Computed values

Formula & Space group & System & Method & Mean bond-length relaxation (d$_{relaxed}$ − d$_{ideal}$)/d$_{ideal}$ from the ideal cut [%] & Maximum internuclear distance across the wire [Å] \\
\hline
AuAl2 & Fm-3m & free-standing 0.83 nm diameter [100] nanowire, 18 atoms per repeat, as Al12Au6 & r²SCAN & -0.9 & 7.1 \\